DFT results

Sc$_{3}$Ru$_{2}$Ni (P4/mmm, #123), $\mathrm{Zn_{Ni}}$, 1 in 4 by DFT-LDA -> D(E) averaged from about 0.4 eV below to about 0.4 eV above E$_{F}$ 0.522 states/eV per atom